Simulation summary

Formula	System	Functional	Remark	Energy of the final state relative to the neutral dangling bond alone and H2O in the gas [eV]
Ge dangling bond (O_3≡Ge•) near the nitrided GeO$_2$/Ge(001) interface	5.1 Å into the amorphous GeO2 from interface 1, total charge 0, reaction: Ge• + H2O → Ge-OH + H	HISS	one path at one site in one model; the released atom ends up bonded, not free; an end point may not be fully relaxed; the path dips below its end; not checked against measurements	-0.14